DFT results

According to r2SCAN meta-GGA, orthorhombic WRb3H7 in Fmm2, No. 42 has an electron effective mass for density of states calculations of 2.6 m₀, an effective conduction band density of states (300 K) of 1.1e+20 cm^-3, an energy offset of the next same-spin conduction band of 0.30 eV, an effective mass (holes) of 16 m₀, a valence-band density-of-states effective mass of 16 m₀ and an effective density of states in the valence band at 300 K of 1.7e+21 cm^-3. According to r²SCAN+rVV10, triclinic C16H10Fe4O12S4 in P-1, No. 2 has an electron effective mass for density of states calculations of 12 m₀, an effective conduction band density of states (300 K) of 9.9e+20 cm^-3, a splitting between the lowest and second-lowest conduction bands of 0.22 eV, a valence-band density-of-states effective mass of 15 m₀, an effective density of states in the valence band at 300 K of 1.5e+21 cm^-3 and an energy spacing of the two uppermost valence bands of 0.19 eV. At the r2SCAN meta-GGA level, orthorhombic YGd7O12 in I212121, No. 24 shows an electron effective mass for density of states calculations of 0.39 m₀, an effective conduction band density of states (300 K) of 6.1e+18 cm^-3, an energy offset of the next same-spin conduction band of 0.44 eV, an E_CBM(opposite spin) − E_CBM of 0.19 eV, an effective mass (holes) of 8.4 m₀ and a valence-band density-of-states effective mass of 4.8 m₀. According to r²SCAN+rVV10, monoclinic Be2PbCs2Se4 in C2/m, No. 12 has an electron effective mass for density of states calculations of 0.68 m₀, an effective conduction band density of states (300 K) of 1.4e+19 cm^-3, a splitting between the lowest and second-lowest conduction bands of 1.06 eV, an effective mass (holes) of 1.1 m₀, a valence-band density-of-states effective mass of 2.2 m₀ and an effective density of states in the valence band at 300 K of 8.3e+19 cm^-3. According to r²SCAN+rVV10, C7H5KO5S in P-1 has an electron effective mass for density of states calculations of 7.0 m₀, an effective conduction band density of states (300 K) of 4.7e+20 cm^-3, a splitting between the lowest and second-lowest conduction bands of 0.04 eV, an effective mass (holes) of 7.7 m₀, a valence-band density-of-states effective mass of 7.8 m₀ and an effective density of states in the valence band at 300 K of 5.5e+20 cm^-3. At the r2SCAN meta-GGA level, PON in P1 shows an electron effective mass for density of states calculations of 1.2 m₀, an effective conduction band density of states (300 K) of 3.1e+19 cm^-3, a splitting between the lowest and second-lowest conduction bands of 0.00 eV, an effective mass (holes) of 8.2 m₀, a valence-band density-of-states effective mass of 6.9 m₀ and an effective density of states in the valence band at 300 K of 4.6e+20 cm^-3. According to r2SCAN meta-GGA, monoclinic AgTlKF6 in C2, No. 5 has an electron effective mass for density of states calculations of 10 m₀, an effective conduction band density of states (300 K) of 8.5e+20 cm^-3, an energy offset of the next same-spin conduction band of 1.52 eV, an E_CBM(opposite spin) − E_CBM of 1.56 eV, an effective mass (holes) of 14 m₀ and a valence-band density-of-states effective mass of 9.1 m₀. According to r²SCAN+U, monoclinic UAg3Br2Cl6 in C2/m, No. 12 has an electron effective mass for density of states calculations of 12 m₀, an effective conduction band density of states (300 K) of 1.1e+21 cm^-3, an energy offset of the next same-spin conduction band of 0.00 eV, an E_CBM(opposite spin) − E_CBM of 0.49 eV, an effective mass (holes) of 2.3 m₀ and a valence-band density-of-states effective mass of 2.7 m₀. According to r²SCAN+U, orthorhombic Sn2CoO5 in Cmcm, No. 63 has an electron effective mass for density of states calculations of 0.29 m₀, an effective conduction band density of states (300 K) of 3.8e+18 cm^-3, an energy offset of the next same-spin conduction band of 2.02 eV, an effective mass (holes) of 5.2 m₀, a valence-band density-of-states effective mass of 8.8 m₀ and an effective density of states in the valence band at 300 K of 6.6e+20 cm^-3. At the r²SCAN+rVV10 level, orthorhombic PbKPS4 in Pnma, No. 62 shows an electron effective mass for density of states calculations of 1.9 m₀, an effective conduction band density of states (300 K) of 6.5e+19 cm^-3, a splitting between the lowest and second-lowest conduction bands of 0.00 eV, an effective mass (holes) of 3.5 m₀, a valence-band density-of-states effective mass of 8.9 m₀ and an effective density of states in the valence band at 300 K of 6.7e+20 cm^-3. At the r²SCAN+rVV10 level, trigonal TcTlNaBr6 in P-31c, No. 163 shows an electron effective mass for density of states calculations of 6.1 m₀, an effective conduction band density of states (300 K) of 3.7e+20 cm^-3, an energy offset of the next same-spin conduction band of 0.00 eV, an effective mass (holes) of 0.67 m₀, a valence-band density-of-states effective mass of 0.62 m₀ and an effective density of states in the valence band at 300 K of 1.2e+19 cm^-3. At the r2SCAN meta-GGA level, monoclinic YTlSi2O6 in C2/c, No. 15 shows an electron effective mass for density of states calculations of 2.0 m₀, an effective conduction band density of states (300 K) of 7e+19 cm^-3, a splitting between the lowest and second-lowest conduction bands of 0.03 eV, an effective mass (holes) of 1.8 m₀, a valence-band density-of-states effective mass of 3.9 m₀ and an effective density of states in the valence band at 300 K of 2e+20 cm^-3.